DFT results

barium silver copper sulfide BaAg$_{3}$CuS$_{3}$ (Cmcm), element: Cu by PBEsol → lowest frequency by PBEsol among the optical phonons at the zone's centre and the waves that double the cell -16 cm⁻¹
cesium holmium cadmium telluride CsHoCdTe$_{3}$ (Cmcm), element: Cs by PBEsol → lowest frequency by PBEsol among the optical phonons at the zone's centre and the waves that double the cell 13 cm⁻¹
cesium bismuth copper sulfide CsBi$_{2}$CuS$_{4}$ (Cmcm), element: Cu by PBEsol → lowest frequency by PBEsol among the optical phonons at the zone's centre and the waves that double the cell 16 cm⁻¹
cesium rubidium gold antimonide CsRb$_{3}$AuSb (Cmcm), element: Cs by PBEsol → lowest frequency by PBEsol among the optical phonons at the zone's centre and the waves that double the cell -7 cm⁻¹
RbAc$_{2}$CuTeSe$_{3}$ (Cmcm), element: Rb by PBEsol → lowest frequency by PBEsol among the optical phonons at the zone's centre and the waves that double the cell 16 cm⁻¹